Computed values

| Formula | Symmetry | System | Functional | Remark | Result | experiment |
|---|---|---|---|---|---|---|
| terbium sesquioxide | P-3m1 | - | rMS-RPBEl | - | calculated energy band gap 0.00 eV | Tb2O3 (Ia-3): band gap 3.8 eV |
| potassium dioxodithiomolybdate | C2/c | (001) facet, 4.1 Å thick | HSE06 hybrid DFT | - | CBM depth below vacuum 2.70 eV | - |
| Mn3Si2 | R-3m | - | r2SCAN meta-GGA | - | formation enthalpy -0.15 eV atom⁻¹ | - |
| CsK2CoO2 | I4/mmm | neutral O vacancy, 30-atom cell | r2SCAN meta-GGA | - | total magnetization of the cell 10 μ_B; largest single-site spin moment (m_max) 1.859 μ_B | - |
| ScPtPdIn | F-43m | - | WC | - | D(E) averaged from about 0.4 eV below to about 0.4 eV above EF 0.494 states/eV per atom | - |
| Ag4Cu | - | (001) film, about 9 Å thick ({111} on the underlying cubic axes) | r2SCAN meta-GGA | - | vacuum work function 4.51 eV | - |
| NbGeTe4 | Cmc21 | atomically thin sheet, 1L nanosheet | HSE06+D3(BJ) | - | D(E) averaged from about 0.2 eV below to about 0.2 eV above EF 0.347 states/eV per atom | - |
| CsPo | P63/mmc | - | HSE06 hybrid DFT | doubtful: it includes the strain energy of another functional's geometry | formation enthalpy -0.89 eV atom⁻¹ | - |
| Sr4Cu3Ga | Pmm2 | - | r²SCAN+SOC | - | D(E) averaged from about 0.4 eV below to about 0.4 eV above EF 0.645 states/eV per atom | - |
| Co2PtNiCu4 | P3m1 | - | DFT (PBEsol) | - | D(E) averaged from about 0.2 eV below to about 0.2 eV above EF 0.914 states/eV per atom; spin polarization near the Fermi level -50.48 %; Hill-averaged shear modulus GH 77.25 GPa; VRH-averaged elastic modulus E 205.6 GPa; elastic constant C11 349.6 GPa; elastic constant C12 167.0 GPa | - |
| Zr5C4N | Immm | - | PET-OMAD-S (machine-learned potential) | - | formation enthalpy -1.19 eV atom⁻¹ | - |
| Mn2Cr3AlS8 | R-3m | neutral Al-on-Mn antisite, 28-atom cell, from the pure elements | SevenNet-l3i5 (machine-learned potential) | - | energy of formation -1.02 eV | - |
| Zn2PBr | I-42d | neutral point defect v_Br, 32 atoms/cell | HSE06 hybrid DFT | - | calculated largest Eg near the Fermi energy 1.694 eV; calculated gap between the highest occupied and lowest unoccupied levels 0.000 eV | - |
| PdPt2Sb2 | R-3m | point defect Si_Sb, 1-in-14 replacement | r²SCAN+SOC | - | D(E) averaged from about 0.4 eV below to about 0.4 eV above EF 0.380 states/eV per atom | - |
| trirutile Cr2TeO6 | - | (001) facet, 18.3 Å thick | HSE06 hybrid DFT | - | surface energy γ 2.08 J/m2 | - |
| CaAu2Al | P63/mmc | - | MS1 | - | D(E) averaged from about 0.4 eV below to about 0.4 eV above EF 0.364 states/eV per atom | - |
| HfTi3C2N2 | Pmmm | neutral Hf vacancy, 32-atom cell | DFT (PBEsol) | - | D(E) averaged from about 0.4 eV below to about 0.4 eV above EF 0.278 states/eV per atom | - |
| SrCaMgP2 | Cmc21 | - | OFR2 | - | me* 0.36 m_e | - |
| Pd5S2 | P-1 | neutral point defect v_Pd (3-fold site), supercell size: 28 atoms, chemical potential limit: S-rich | DFT (PBEsol) | - | energy of formation 0.23 eV | - |
| LaScPd6 | P4/mmm | neutral point defect Sc_La, relative to the pure elements, supercell of 32 atoms | optB86b-vdW | doubtful: it includes the strain energy of another functional's geometry | energy of formation -0.04 eV | - |
| Ag2AlTe3 | Cc | - | r²SCAN+SOC | doubtful: it includes the strain energy of another functional's geometry | formation enthalpy -0.27 eV atom⁻¹ | - |
| Rh | Fm-3m | neutral N interstitial, 27-atom cell | DFT (PBEsol) | doubtful: the average over energy may be far from the value at the Fermi level itself, and can even change the other way | D(E) averaged from about 0.4 eV below to about 0.4 eV above EF 1.366 states/eV per atom | - |
| SnCSi6 | I212121 | - | r2SCAN meta-GGA | - | formation enthalpy 0.21 eV atom⁻¹ | - |
| Mg2Pb5S7 | C2/m | - | r2SCAN meta-GGA | - | a 7.010 Å; b 4.047 Å; length of lattice vector c 23.81 Å | - |
| Mo5Al3 | I4/mcm | (001) facet, 11.1 Å thick | vdW-DF3-opt2 | doubtful: it includes the strain energy of another functional's geometry | surface energy γ 2.56 J/m2 | - |
| Ti5Co6Ni | C2/m | neutral point defect v_Co (next to 5 Co, 2 Ni and 6 Ti), 24 atoms/cell | r2SCAN meta-GGA | - | avg. 1NN radial relaxation around the defect (+ outward, − inward) -0.036 Å; largest host-atom relaxation distance 0.316 Å | - |
| 1T-NbTe2 | P-3m1 | sheet, 4 layers | HISS | - | vacuum work function 4.82 eV | - |
| LaAg2Al3 | P6/mmm | neutral point defect Al_Ag, 36 atoms/cell | r2SCAN meta-GGA | - | avg. 1NN radial relaxation around the defect (+ outward, − inward) -0.015 Å; largest host-atom relaxation distance 0.083 Å | - |
| SnGeSe4 | P-42c | (101) facet, 5.0 Å thick | PET-OMAD-S (machine-learned potential) | - | surface energy γ 0.08 J/m2 | - |
| tritin tetraoxide | Pbam | (100) facet, 18.2 Å thick | SCAN+rVV10 | doubtful: it includes the strain energy of another functional's geometry | surface energy γ 0.45 J/m2 | - |
| VRh | Cmmm | (100) facet, 11.5 Å thick | HISS | - | calculated energy band gap 0.00 eV | - |
| Sr5Si2As | Fmmm | point defect Sn_As, 1-in-4 replacement | HSE06 hybrid DFT | - | D(E) averaged from about 0.4 eV below to about 0.4 eV above EF 0.245 states/eV per atom | - |